Calculated properties

IrRh2Pt (I-4m2, no. 119); TPSS; average DOS within approximately ±0.2 eV of the Fermi level: 1.315 states/eV per atom; average Fermi velocity: 4.154 10⁵ m/s
B33 NiTi (Cmcm), -0.5% biaxial strain in the (001) plane; WC; average DOS within approximately ±0.2 eV of the Fermi level: 0.686 states/eV per atom; average Fermi velocity: 2.130 10⁵ m/s
rutile CrO2 (P42/mnm); DFT (PBEsol) (remark: not the ground state); average DOS within approximately ±0.2 eV of the Fermi level: 0.717 states/eV per atom; maximum atom-resolved spin moment: 1.476 μ_B
MoNi2Al (P4/mmm), on the lattice of MoRu2Al; SCAN+rVV10; average DOS within approximately ±0.2 eV of the Fermi level: 1.023 states/eV per atom; average Fermi velocity: 3.191 10⁵ m/s
TaPd2 (Immm, no. 71), +3.6% biaxial strain in the (001) plane; DFT (PBEsol) (remark: doubtful: the average over energy may be far from the value at the Fermi level itself, and can even change the other way); average DOS within approximately ±0.2 eV of the Fermi level: 0.629 states/eV per atom
Hf6N2O (P-31m), on the lattice of Ti6N2O; DFT (PBEsol); average DOS within approximately ±0.2 eV of the Fermi level: 0.644 states/eV per atom
MoRu2 (Cmcm, no. 63); HSE06 hybrid DFT; average DOS within approximately ±0.2 eV of the Fermi level: 0.719 states/eV per atom
Au5In (P-6m2, no. 187); DFT-LDA; average DOS within approximately ±0.2 eV of the Fermi level: 0.282 states/eV per atom